Simulation summary

Compound  Method  Remark  Result
oxygen vacancy (V_O) in amorphous indium gallium zinc oxide with In:Ga:Zn = 1:3:2  HSE06 (relaxed in HSE06)  a learned potential made the glass; probably too shallow; leaves out levels buried in the valence band  standard deviation over sites of the filled Kohn-Sham defect level (charge 0) 0.26 eV
H_i in a-InGaZnO4 (quench rate 270 K/ps)  HSE06 (relaxed in HSE06)  a learned potential made the glass; not checked against measurements; leaves out levels buried in the valence band; some of its traps are shallow in r2SCAN, and may ionise in a larger cell  standard deviation over sites of the filled Kohn-Sham defect level (charge -1, as a hydroxyl beside two trapped electrons) 0.36 eV
H_i in a-In-Ga-Zn-O (In:Ga:Zn = 4:2:3)  r2SCAN  a learned potential made the glass; not checked against measurements; leaves out levels buried in the valence band; some of its traps are shallow in r2SCAN, and may ionise in a larger cell  standard deviation over sites of the filled Kohn-Sham defect level (charge -1, as a hydroxyl beside two trapped electrons) 0.33 eV
H_i in a-In-Ga-Zn-O (In:Ga:Zn = 2:3:1)  DD-PBE0  a learned potential made the glass; not checked against measurements; leaves out levels buried in the valence band; some of its traps are shallow in r2SCAN, and may ionise in a larger cell  standard deviation over sites of the filled Kohn-Sham defect level (charge -1, as a hydroxyl beside two trapped electrons) 0.61 eV